CHC(ads) on W(110) by rev-vdW-DF2 -> minimum adsorbate–surface C–W distance 2.01 Å, d(C–C) in the adsorbate 1.41 Å, C–H bond length in the adsorbate 1.10 Å